Calculated properties

Compound & Space group & Case & Functional & Remark & Result \\
\hline
pseudomorphic Rh film on Hf(0001) & - & 3 ML film & r2SCAN+rVV10 & the slab's magnetism may be an artefact & work function 4.50 eV; shortest distance from the first layer to substrate Hf 2.61 Å; magnitude of the top layer's Hirshfeld spin moment per atom 1.46 μB; top layer's d-band centre relative to the Fermi level -1.61 eV \\
polar orthorhombic (Pca21) HfO$_{2}$ with Ce on 6.25% of the cation sites & - & ε = +2% (biaxial), (111) film, Hf$_{30}$Ce$_{2}$O$_{64}$ SQS supercell, uniform P reversal, spacer and polar layers trading places & r2SCAN meta-GGA & not checked against measurements; another path to the same state is lower & switching barrier 35.3 meV per formula unit \\
otherwise H-passivated Si(001)-2×1 surface with non-rebonded SB steps & - & reaction SiH2CH3* + H* → SiH2* + CH4(g) (elimination from an adsorbed fragment; the group's CH3 leaves with the other site's H) at two neighbouring atoms of a step's edge (Si-SiH2CH3 and Si-H), in-plane supercell area 4.73 nm² & rev-vdW-DF2//r2SCAN+rVV10 & not checked against measurements; the path's product lies well above the lowest & reaction energy (to the separated products) 2.13 eV; reaction energy (to the adsorbed products, before desorption) 2.03 eV; desorption energy of the gaseous product 0.10 eV \\
free-standing (100) slab of cubic (Fm-3m) HfO$_{2}$ with 6 cation layers & - & unpassivated, symmetry enforced & PBEsol on r2SCAN+rVV10 geometries & not checked against measurements & energy of the crystal that it was cut from relative to the bulk monoclinic (P21/c) phase 203.4 meV per cation \\
the fcc Cu(111) / 7.5 O atoms per nm² / fcc Cu(111) junction & - & listed from the bottom up, close-packed rows parallel, the two leads aligned & r2SCAN + Landauer transport & this method missed its lab check on sharp joins of pure metals; an idealized interface & specific resistance 1.27 fΩ m²; mean electron reflection probability 58.7 %; Landauer conductance per area 0.4607 ×10¹⁵ S/m² \\
O-vacancy defect near the interface of an amorphous ZrO$_{2}$ film on amorphous Al$_{2}$O$_{3}$ & - & at a depth of 0.5 Å in amorphous Al$_{2}$O$_{3}$ from interface 2, with 2 Al and 1 Zr nearest neighbors & HISS & one site in one model; a nearby site is lower; a lower state of another sort isn't counted; a lower structure may be missing; the same calculation in HSE06 missed its lab check & effective correlation energy U (charge +1) 0.29 eV \\
gas-phase reaction Ru(C6H6) + Si(OH)4 → RuH(OSi(OH)3)(C6H6) & - & second reactant: a molecular model of a silanol, in a model with no Si-H; surface modeled: silica & ωB97X-D3(BJ) (ωB97X-V for some structures) & another of the model's groups binds in the highest saddle, which may lie too low & activation entropy at 298 K and 1 bar (from separated reactants, singlet path) -182.6 J/(mol K); zero-point contribution to the activation enthalpy (from separated reactants, singlet path) -3.3 kJ/mol \\
β-trisilicon tetranitride & - & carbon in an interstitial position, C1-symmetric defect with net charge +1 & r2SCAN meta-GGA & - & bond length C-N (the shortest at the defect) 1.362 Å; net spin moment 1 μB \\
amorphous WO$_{3}$ slab with a surface OH density of 4.1 per nm², modeling the native oxide on tungsten & - & full inhibitor layer of acetylacetone (enol) (bound by Hacac → C5H7O2* + H*), 1.46 nm² supercell, coverage of 0.7 molecules/nm² & r2SCAN+rVV10 & one more molecule would fit; one patch of a glass that a learned potential made; this layer may not form & fraction of the surface covered by the molecules' van der Waals spheres 0.24; diameter of the widest opening 8.3 Å; mean height of the molecules' top atoms above the surface 3.1 Å \\
NH$_{2}$* on NH-precovered Rh(111), 6.0 NH nm⁻² & - & slab cell with a surface area of 1.01 nm² & rev-vdW-DF2 & this method missed its lab check on clean surfaces & formation energy (against NH3(g) and H2(g)) -0.03 eV; change in adsorption energy from the clean surface (positive if weaker) 0.46 eV \\
Si-substituted GaAs (F-43m, 3.7% Si occupancy on the As site, 8.1×10²⁰ cm⁻³) & - & regularly spaced neutral dopants, constrained to the pristine r2SCAN cell, no SO coupling & TASK on r2SCAN geometries & not checked against measurements & energy of the conduction valley at L relative to the band edge (undoped host) 0.337 eV; change on doping in the energy of the conduction valley at L relative to the band edge -0.024 eV \\
freestanding (100)-oriented nonpolar Pbcn ZrO$_{2}$ thin film with a thickness of 6 cation layers & - & top and bottom surfaces each with 1 H$_{2}$O added per 29 Å², Miller indices of the 5.0 × 5.6 × 5.2 Å cell & r2SCAN+rVV10 & not checked against measurements; the Pbcn crystal isn't quite a minimum & mean bond length of OH bound to 1 cation (at the surface) 2.04 Å; mean Bader charge of OH bound to 1 cation (at the surface) -0.68 e; mean bond length of OH bound to 2 cations (at the surface) 2.15 Å; mean Bader charge of OH bound to 2 cations (at the surface) -0.67 e \\
single Mg atom on freestanding pristine monolayer 1H-MoSe$_{2}$ & - & - & rev-vdW-DF2 on r2SCAN+rVV10 geometries & the same calculation in r2SCAN+rVV10 missed its lab check; the saddle is unconfirmed & energy relative to the free atom (at the transition state for passing through) 3.28 eV \\
cubic nickel antimonide sulfide & P2$_{1}$3 & geometry optimized at the r²SCAN level & HSE06 hybrid DFT & - & product ρλ of resistivity and mean free path (constant mean free path) 32.6 ×10⁻¹⁶ Ω m² \\
gaseous OsH4 & - & name: osmium tetrahydride & binary-encounter-Bethe (BEB) theory on Hartree-Fock orbitals with an ωB97M-V threshold & not checked against measurements; Hartree-Fock's electronic state may differ from DFT's & peak total electron-impact ionization cross section 8.19 Å²; electron energy at the peak of the ionization cross section 67 eV \\
BN & F-43m & in tension along [100], other stresses relaxed & r2SCAN meta-GGA & past the first instability in r2SCAN & shortest B-N distance (among the unstrained crystal's neighbours, at the highest stress) 1.84 Å; longest B-N distance (among the unstrained crystal's neighbours, at the highest stress) 1.84 Å \\